Computed values

DFT (PBE) gives NiMnBa2O6 (P4/mmm) (under uniaxial strain of +1% in the [110] direction) a net magnetic moment μ of 0.40 μ_B/atom.

DFT (PBEsol) predicts that Ni3Pd3FeMn (Pmmm) has a net magnetic moment μ of 1.22 μ_B/atom.